Q: What does r²SCAN give for an O atom (bonded to 1 In, 1 Ga and 1 Zn; 3.52 Å from the defect) at an O vacancy (charge +2; the missing O was bonded to 1 In, 1 Ga and 1 Zn; nearest metals In at 2.2 Å, Zn at 2.7 Å, Ga at 2.8 Å, Zn at 3.0 Å and Zn at 3.2 Å) in amorphous InGaZnO4 of low density (5.24 g/cm³) (remark: such values missed their lab check; a learned potential made the glass)?
A: The quadrupole coupling C_Q of ¹⁷O is -4.51 MHz and the field-gradient asymmetry η is 0.50.